Sr2PtAu2 [C2/m]; DFT-r2SCAN; mean Bader charge (Sr): 1.43 e; mean Bader charge (Pt): -1.03 e; mean Bader charge (Au): -0.91 e
hexagonal La3Pt2AuIn3 [P-62m]; DFT-r2SCAN; mean Bader charge (La): 1.51 e; mean Bader charge (Pt): -1.64 e; mean Bader charge (Au): -1.30 e; mean Bader charge (In): 0.02 e